the reaction Rh(MeCp)(chd)* + H* → Rh(chd)* + MeCpH* on Rh(100), MeCpH: 1-methylcyclopentadiene, chd: 1,3-cyclohexadiene
functional: harmonic transition-state theory on rev-vdW-DF2
remark: this method missed its lab check on barriers; an adsorbed state has a lower form, perhaps behind a barrier; the path may rise further; only an estimate, as no saddle converged
base-10 logarithm of the per-site forward rate constant in s⁻¹ at 200 °C and unit coverages: 10.7
base-10 logarithm of the per-site forward rate constant in s⁻¹ at 300 °C and unit coverages: 11.0
base-10 logarithm of the per-site forward rate constant in s⁻¹ at 400 °C and unit coverages: 11.3